DFT results

1. formation of N(CH3)2* and SiBr* from SiBrN(CH3)2* on (10-11)-oriented hexagonal MoSi2 with a terminating Si layer: RPBE//rev-vdW-DF2 (remark: not checked against measurements) reaction energy with each species adsorbed separately -0.24 eV
2. reaction CH3C(CH3)CHC(CH3)CH3* → Hdmpd* + H* on Ru(10-15), Hdmpd: 2,4-dimethyl-1,3-pentadiene: rev-vdW-DF2 (remark: not checked against measurements) reaction energy with each species adsorbed separately -0.66 eV
3. a-GeSe2, reaction Se-Se + HF → Se-F + H-Se of one molecule with one Se-Se bond, averaged over 2 representative bonds: r²SCAN on r²SCAN+rVV10 geometries (remark: the same calculation in r2SCAN+rVV10 missed its lab check on reaction energies; a learned potential made the glass; many such bonds gave no path; at some sites the attacked bond doesn't fully break) reaction energy ΔE referenced to the isolated molecule and the bare glass, negative if favorable 1.53 eV
4. clean TiN(100), reaction AlMe3 → C3H8Al* + H* (by C-H scission, with the H going to the surface's N; AlMe3 = trimethylaluminium), lateral cell area: 1.16 nm²: optB88-vdW//r²SCAN+rVV10 (remark: not checked against measurements; the product is barely a minimum) reaction energy to the adsorbed products, relative to the separated reactants -0.41 eV
5. the reaction AlH(CH2CHCH2)* → AlH* + CH2CHCH2* on Al/Rh-terminated RhAl(110): RPBE//rev-vdW-DF2 (remark: this method puts whole depositions too far uphill) reaction energy with each species adsorbed separately 0.26 eV
6. loss of a C atom from CH2C* to the Co(0001) surface, leaving CH2* + C*: RPBE//rev-vdW-DF2 (remark: not checked against measurements) reaction energy with each species adsorbed separately 0.95 eV
7. surface decomposition of CH2NH* to CH2N* + H* on the Si termination of tetragonal-phase WSi2(112): RPBE//rev-vdW-DF2 (remark: not checked against measurements) reaction energy with each species adsorbed separately -0.19 eV
8. SiO2 (amorphous, Si:OH = 6:1, model formula Si36O75H6), reaction Si-OH + H2O → Si-OH + H2O of one molecule with one Si-OH bond, for one reaction site picked to give a low-energy transition state, where O joining 1 H and 1 Si at 114° is displaced from Si bonded to 4 O, breaking a 1.62 Å bond: r²SCAN on r²SCAN+rVV10 geometries (remark: the same calculation in r2SCAN+rVV10 missed its lab check on reaction energies; the glass is a bond-switching model; an exchange, so it measures only a rearrangement of the glass) E(reacted glass) + E(gas-phase by-product) − E(pristine glass) − E(gas-phase reactant) -0.06 eV
9. the reaction C2H4* → 2 CH2* on Rh(211): RPBE//rev-vdW-DF2 (remark: not checked against measurements) reaction energy with each species adsorbed separately 0.28 eV
10. amorphous HfO2 surface with an OH density of 6.7 nm⁻², reaction O-H* + MoO2Cl2 → O-MoO2Cl* + HCl (first ligand exchange), 1.19 nm² slab cell: RPBE//r²SCAN+rVV10 (remark: not checked against measurements; one patch of a glass that a learned potential made; other bonds change too) E_rxn (separated products vs. separated reactants) -0.04 eV, reaction energy to the adsorbed product state, referenced to the separated reactants, before desorption -0.01 eV, E_des of the gaseous product -0.03 eV
11. otherwise hydrogen-terminated Ge(110) surface, reaction GaCl3(g) → GaCl2* + Cl* (dissociative adsorption) at two bonded surface atoms (bare Ge and bare Ge), 1.36 nm² slab cell: RPBE//r²SCAN+rVV10 (remark: not checked against measurements) reaction energy relative to the separated reactants -0.94 eV
12. amorphous Al2O3 with 7.2 OH per nm², reaction [C5H7O2]* + Mo(cht)(CO)3 → [C5H7O2]Mo(cht)(CO)2* + CO (Mo(cht)(CO)3 = tricarbonyl(cycloheptatriene)molybdenum) at a full inhibitor layer of acetylacetone (enol) (bound by Hacac + OH* → C5H7O2* + H2O; 3.6 per nm²), 1.11 nm² cell: rev-vdW-DF2//r²SCAN+rVV10 (remark: not checked against measurements; one patch of a glass that a learned potential made; the slab has a lower form) reaction energy to the adsorbed products, relative to the separated reactants 0.97 eV
13. amorphous InGaZnO4 surface with an OH density of 6.9 nm⁻², reaction O-H* + O-SiH2(NEt2)* → (O)2SiH2* + HNEt2 (later ligand exchange; following O-H* + SiH2(NEt2)2 → O-SiH2(NEt2)* + HNEt2; the grafted Si is bonded to one O of the surface), 1.16 nm² slab cell: ωB97M-V//r²SCAN+rVV10 (remark: not checked against measurements; may be largely strain; one patch of a glass that a learned potential made) net reaction energy to the desorbed, separated products 1.65 eV, reaction energy ΔE before by-product desorption, products adsorbed 0.72 eV, E_des of the gaseous product 0.93 eV
14. reaction of adsorbed C6H6 with adsorbed O to form adsorbed cyclic CCHCHCHCHCH and adsorbed OH on Ir(111): RPBE//rev-vdW-DF2 (remark: not checked against measurements) reaction energy with each species adsorbed separately 0.80 eV
15. the reaction Mo(NH3)(PF3)2* → Mo(NH2)(PF3)2* + H* on Mo/N-terminated β-Mo2N(001): RPBE//rev-vdW-DF2 (remark: this method puts whole depositions too far uphill) reaction energy with each species adsorbed separately -0.53 eV
16. dissociation of adsorbed MoO2 into adsorbed MoO and O on Si-precovered Mo(321) (16.2 Si atoms per nm²), simulation cell of 1.11 nm² in the surface plane: optB88-vdW//rev-vdW-DF2 (remark: this method puts whole depositions too far uphill; the surface itself rearranges) reaction energy with each species adsorbed separately -0.07 eV